DFT results

formula; space group; theory; band gap Eg including spin-orbit coupling (r2SCAN) [eV]
Y2SnF8; C2/m; r2SCAN+SOC; 4.23